Calculated properties

Crystal; System; Theory; Remark; Result
Si3N4 (amorphous); reaction Si-N + NH3 → Si-NH2 + H-N of one molecule with one Si-N bond, at a typical 1.84 Å bond making Si–N–Si angles of 102° and 118°, target Si bonded to 4 N, leaving N to 3 Si; transition-state theory on r2SCAN+rVV10; "not checked against measurements; a learned potential made the glass; other bonds change too; may be several orders of magnitude too high; the highest of 2 saddles; a higher saddle may lie on the way; no tunnelling or back reaction"; log10 of the reaction rate per bond in s⁻¹ at 25 °C, in equilibrium with the gas at 1 bar -35.6
alpha-quartz silicon dioxide; Ga–C defect pair (Ga_Si–C_O), charge 0, spin 1/2, about C1 symmetry, nucleus: Si with 4 O at 1.61 to 1.64 Å, 2.91 Å from the atom with the most spin; r2SCAN on HSE06 geometries; the isotropic part lacks core polarization; "Fermi-contact hyperfine coupling a for silicon-29 -17.0 MHz; ²⁹Si dipolar hyperfine coupling T (A∥ = a_iso + 2T) -2.39 MHz"
HF adsorbed on monolayer WS2 (freestanding); molecular adsorption, coverage 0.72 nm⁻²; rev-vdW-DF2//r2SCAN+rVV10; not checked against measurements; energy of adsorption, negative when adsorption is favorable -0.14 eV
an isolated pair of neutral Ni and W atoms; lowest electronic state found, relative to the separate atoms; scalar-relativistic PBE0; "not checked against measurements; lacks spin-orbit coupling, which matters here"; "interaction energy at a separation of 1.6 Å 4.795 eV; interaction energy at a separation of 1.8 Å 0.502 eV; interaction energy at a separation of 2 Å -1.014 eV"